## monoclinic GeCu<sub>2</sub>O<sub>4</sub> (C2/c), -1.5% biaxial strain in the (110) plane, other dimensions held
PBEsol+DMFT results
largest screened d-shell local moment in the paramagnetic phase: 0.855 Bohr magnetons
maximum equal-time d-shell moment: 0.939 Bohr magnetons